Calculated properties

Calculations on TaZr2 (space group Cmmm) with DFT-r2SCAN yield an atomic volume of 21.1 Å3/atom.